r2SCAN gives Cu4La5P4O4Cl2 (I4/mmm, no. 139) a bulk elastic modulus of 86 GPa. r2SCAN gives SnNa4O3 (Cc, no. 9) a bulk elastic modulus of 40 GPa. r2SCAN predicts that Y2RuCu3Ga4 (P-4m2) has a bulk elastic modulus of 114 GPa. r2SCAN predicts that Ag5YLa4 (P4/mmm, no. 123) has a bulk elastic modulus of 58 GPa.